DFT results

## ilmenite-type NaNbO3 (R-3)
GGA-PBEsol results
remark: doubtful
conduction-band effective mass: 2.14 m₀

## Cs$_{2}$PtC$_{2}$ (#164), +4.5% uniaxial strain along [0001], other dimensions held
SCAN results
remark: doubtful
conduction-band effective mass: 0.43 m₀

## GaAlP$_{2}$ (#160)
r²SCAN results
conduction-band effective mass: 0.33 m₀

## BaTiF$_{6}$ (#148), on the lattice of BaSnF6
GGA-PBEsol results
remark: doubtful
conduction-band effective mass: 5.60 m₀

## β-Si$_{3}$N$_{4}$ (#176), -3% uniaxial strain along [1-100]
GFN1-xTB (tight binding) results
conduction-band effective mass: 1.42 m₀
measured: Si3N4 (amorphous): electron mass = 0.5 m_e (film, approximate value)

## CdBiS$_{2}$Cl (#62), -1% biaxial strain in the (100) plane
GGA-PBE results
conduction-band effective mass: 0.38 m₀

## HfTiI8 (P2), -0.5% uniaxial strain along [100]
PBE+D3(BJ) results
remark: doubtful
conduction-band effective mass: 2.18 m₀

## In5AlSb6 (P-4m2), at 6 GPa
GGA-PBEsol results
conduction-band effective mass: 0.04 m₀

## Pb$_{2}$HfZrO$_{6}$ (#160), -0.5% uniaxial strain along [11-20]
GGA-PBEsol results
remark: doubtful
conduction-band effective mass: 0.34 m₀

## Sc$_{2}$AlN$_{3}$ (#164)
WC results
conduction-band effective mass: 0.31 m₀

## Mo$_{3}$WS$_{8}$ (#25)
GFN1-xTB (tight binding) results
remark: doubtful: it relaxed to a cell whose proportions differ from the given one's by over 8%
conduction-band effective mass: 0.83 m₀

## HfZr3O8 (Cmmm), at 6 GPa
optB88-vdW results
conduction-band effective mass: 0.82 m₀

## Cd$_{3}$ZnS$_{4}$ (#8), +2.4% uniaxial strain along [100], other dimensions held
optB88-vdW results
conduction-band effective mass: 0.12 m₀

## Sr$_{2}$OCl$_{2}$ (#65)
revPBE results
conduction-band effective mass: 0.66 m₀

## Al$_{2}$O$_{3}$ (#148), +2% uniaxial strain along [0001]
GGA-PBEsol results
conduction-band effective mass: 0.39 m₀

## GaAl5P3As3 (P3m1), -2% biaxial strain in the (0001) plane
GGA-PBEsol results
conduction-band effective mass: 0.32 m₀